DFT results

ordered Zn0.5Cd0.5Te (space group P-4m2, #115), (001) in-plane biaxial strain of +2.4% by PBE0 → calculated bandgap 2.5 eV
Si6Ge3CSn2 (space group Cm, #8) by r²SCAN → calculated bandgap 0.0 eV
ZrTi3O8 (space group C222), +3% uniaxial strain along [001], other dimensions held by LDA → calculated bandgap 2.0 eV
rutile vanadium dioxide, (001) in-plane biaxial strain of -0.5% by r²SCAN (remark: doubtful) → εzz (z normal to the (001) plane) 0.401 %
magnesium chromate (space group Cmcm, #63) by r²SCAN → calculated Eg^dir 2.686 eV
hexagonal diamond silicon (space group P6_3/mmc, #194) by HSE06@PBE → calculated bandgap 1.0 eV; vs expt.: optical gap 1.2 eV (4H, single crystal)
Al2GeSiO7 (space group Cm, #8) by MACE-MPA-0 (machine-learned potential) → incompressibility 161 GPa
YAl3N4 (space group Cmmm, #65) by MACE-MPA-0 (machine-learned potential) → V/N 10 Å³/atom
Cs2LiSbCl6 (space group Fm-3m, #225), at p = 4 GPa by GGA-PBEsol → V/N 25 Å³/atom
CoNi5O6 (space group P-3m1, #164) by GGA-PBEsol → magnetic moment 0.1 μ_B/atom
wurtzite InP (space group P63mc) by MACE-MPA-0 (machine-learned potential) → enthalpy of formation -0.2 eV per atom; vs expt.: InP (F-43m): formation enthalpy -22 kcal/mol
RuTaO4 (space group Cmmm, #65) by GGA-PBE → density of electronic states g(E) within roughly 0.2 eV on either side of the Fermi level 0.596 states/eV per atom
Li3Cl2F (space group I4/mmm, #139) by GGA-PBEsol → incompressibility 29 GPa
Ga4PAs3 (space group Amm2), +3% biaxial strain in the (001) plane, other dimensions held by r2SCAN+rVV10 → CBM effective mass 0.05 mₑ; vs expt.: GaP0.25As0.75 (alloy, F-43m): electron mass 0.15 m_e (5.7e+18 carriers per cm³, 300 K, n-type, reflectivity and Faraday rotation)
Ag3In (space group P-3m1, #164), (0001) in-plane biaxial strain of +1.2% by r²SCAN → lowest zone-centre optic mode frequency (negative when imaginary) 47.19 cm^-1
TiGe3O8 (space group C2/m, #12) by GGA-PBE → calculated bandgap 1.6 eV